Computed values

compound	method	remark	result	measured
Cu(001) bonded to rhombohedral trifluoride-type AlF3(11−20)	r²SCAN+rVV10 with HSE06 band edges	-	electron barrier height 1.57 eV	-
orthorhombic NiSi(001)/cubic Ca3BiN(110) stack	r²SCAN+rVV10 with HSE06 band edges	this method failed a lab check: a barrier's change between two metals on one substrate	electron barrier height 0.264 eV	-
monoclinic Ni3Sn4(001)/tetragonal ThOS(001) stack	r²SCAN+rVV10 with HSE06 band edges	this method failed a lab check: a barrier's change between two metals on one substrate	electron barrier height -0.143 eV; hole barrier height 1.99 eV	-
P4/mbm YB4(110) on Cmcm Ta3N5(001)	r²SCAN+rVV10 with HSE06 band edges	this method failed a lab check: a barrier's change between two metals on one substrate	electron barrier height 0.191 eV; hole barrier height 2.04 eV	-
orthorhombic Cr3C2(001)/orthorhombic Si2N2O(110) stack	r²SCAN+rVV10 with HSE06 band edges	this method failed a lab check: a barrier's change between two metals on one substrate	electron barrier height 3.43 eV; hole barrier height 3.23 eV	-
Ag(111) on La-ended La2SiO5(010) (X1 oxyorthosilicate structure)	r²SCAN+rVV10 with HSE06 band edges	-	electron barrier height 2.81 eV	-
Pbcn W2C(010) on P-31m PbSb2O6(10-11)	r²SCAN+rVV10 with HSE06 band edges	this method failed a lab check: a barrier's change between two metals on one substrate	electron barrier height 0.465 eV; hole barrier height 2.75 eV	-
Ag(111) bonded to litharge-type PbO(001)	r²SCAN+rVV10 with HSE06 band edges	-	electron barrier height 0.695 eV	Ag on PbO: Schottky barrier for electrons = 0.95 eV (300 K, n-type)
tetragonal Ni3P(110)/SiC(110) [F-43m] stack	r²SCAN+rVV10 with HSE06 band edges	this method failed a lab check: a barrier's change between two metals on one substrate	electron barrier height 0.685 eV; hole barrier height 1.54 eV	-
Co(10-10) contact to monolayer arsenene	r²SCAN+rVV10 with HSE06 band edges	the sheet didn't stay whole; this method failed a lab check: a barrier's change between two contacts, against spectra	electron barrier height 0.788 eV; hole barrier height 1.32 eV	-
Fm-3m Co2FeGa(111) on P-3m1 Ge2As2Te5(0001)	r²SCAN+rVV10 with HSE06 band edges	this method failed a lab check: a barrier's change between two metals on one substrate	electron barrier height -0.114 eV; hole barrier height 0.566 eV	-
tetragonal Ti5Si4(001)/tetragonal Ba2SnO4(001) stack	r²SCAN+rVV10 with HSE06 band edges	this method failed a lab check: a barrier's change between two metals on one substrate	electron barrier height 0.822 eV; hole barrier height 3.60 eV	-
cubic Nb(110)/trigonal MgO2H2(0001) stack, fit 2	r²SCAN+rVV10 with HSE06 band edges	this method failed a lab check: a barrier's change between two metals on one substrate	electron barrier height 2.29 eV; hole barrier height 4.25 eV	-
NbSe2 contact to monolayer ZrS2	r²SCAN+rVV10 with HSE06 band edges	this method failed a lab check: a barrier's change between two contacts, against spectra	electron barrier height 0.680 eV; hole barrier height 1.31 eV	-
cubic TiN(100)/cubic MgO(100) stack	r²SCAN+rVV10 with HSE06 band edges	this method failed a lab check: a barrier's change between two metals on one substrate	electron barrier height 1.95 eV; hole barrier height 4.74 eV	-
hexagonal Zr2InN(10-10)/cubic Ca3SnO(110) stack	r²SCAN+rVV10 with HSE06 band edges	this method failed a lab check: a barrier's change between two metals on one substrate	electron barrier height 0.556 eV; hole barrier height -0.315 eV	-
Rh(111) contact to monolayer WSi2N4	r²SCAN+rVV10 with HSE06 band edges	this method failed a lab check: a barrier's change between two contacts, against spectra	electron barrier height 1.37 eV; hole barrier height 1.32 eV	-
cubic Al(100)/rhombohedral RbTbSe2(10-14) stack, fit 2	r²SCAN+rVV10 with HSE06 band edges	this method failed a lab check: a barrier's change between two metals on one substrate; 4f levels left out	electron barrier height 0.838 eV; hole barrier height 1.70 eV	-
cubic Cu(110)/orthorhombic ScAlO3(100) stack	r²SCAN+rVV10 with HSE06 band edges	this method failed a lab check: a barrier's change between two metals on one substrate	electron barrier height 2.35 eV; hole barrier height 4.18 eV	-
Zn(0001) contact to monolayer antimonene	r²SCAN+rVV10 with HSE06 band edges	this method failed a lab check: a barrier's change between two contacts, against spectra	electron barrier height 0.788 eV; hole barrier height 0.681 eV	-
Pd(001) bonded to X1 oxyorthosilicate-type La2SiO5(100)	r²SCAN+rVV10 with HSE06 band edges	-	electron barrier height 3.47 eV	-
cubic ScAs(100)/trigonal Cs2PtC2(10-10) stack	r²SCAN+rVV10 with HSE06 band edges	this method failed a lab check: a barrier's change between two metals on one substrate	electron barrier height 1.33 eV; hole barrier height 0.183 eV	-
Bi(0001) on Y2Si2O7(111) (thortveitite structure)	r²SCAN+rVV10 with HSE06 band edges	-	electron barrier height 3.03 eV	-
tetragonal TiAl(101)/tetragonal KAgO(101) stack	r²SCAN+rVV10 with HSE06 band edges	this method failed a lab check: a barrier's change between two metals on one substrate	electron barrier height 0.584 eV; hole barrier height 2.38 eV	-
cubic Al(100)/tetragonal InGaAs2(112) [zincblende (110)] stack	r²SCAN+rVV10 with HSE06 band edges	this method failed a lab check: a barrier's change between two metals on one substrate	electron barrier height -0.103 eV; hole barrier height 0.662 eV	-
orthorhombic Nb3B4(101)/cubic In2O3(110) stack	r²SCAN+rVV10 with HSE06 band edges	this method failed a lab check: a barrier's change between two metals on one substrate	electron barrier height -0.239 eV; hole barrier height 2.84 eV	-
BP(110) contacted by Tb	r²SCAN with HSE06 band edges	this method failed a lab check: a barrier's change between two contacts on one III–V crystal; this method failed a lab check: a barrier's change between two nitrides or other such compounds on Si or Ge; 4f levels left out	electron barrier height 1.45 eV; hole barrier height 0.495 eV	-
Rh(111) bonded to scheelite-type CaWO4(001)	r²SCAN+rVV10 with HSE06 band edges	-	electron barrier height 1.66 eV	-
Si(110) contacted by Ga	r²SCAN with HSE06 band edges	-	electron barrier height 0.736 eV; hole barrier height 0.383 eV	Ga on Si: Schottky barrier for electrons = 0.72 eV (C-V)
cubic NiAl(110)/tetragonal ZnSnP2(110) stack	r²SCAN+rVV10 with HSE06 band edges	this method failed a lab check: a barrier's change between two metals on one substrate	electron barrier height 0.738 eV; hole barrier height 0.979 eV	-
ZnS(110) contacted by Os	r²SCAN with HSE06 band edges	this method failed a lab check: a barrier's change between two contacts on one III–V crystal; this method failed a lab check: a barrier's change between two nitrides or other such compounds on Si or Ge	electron barrier height 1.18 eV; hole barrier height 2.18 eV	-
Pm-3m VRh3(110) on P2/c InNbO4(110)	r²SCAN+rVV10 with HSE06 band edges	this method failed a lab check: a barrier's change between two metals on one substrate	electron barrier height 1.38 eV; hole barrier height 3.49 eV	-